Simulation summary

We ran rev-vdW-DF2 on Ni(CH2CHCH2)Cp adsorbed on Ni(111) and found that its d(C_ads–Ni_surf), shortest is 2.11 angstrom, its longest intra-adsorbate Ni-C bond length is 2.24 angstrom and its r<sub>max</sub>(C–C), adsorbate-internal bonds is 1.48 angstrom.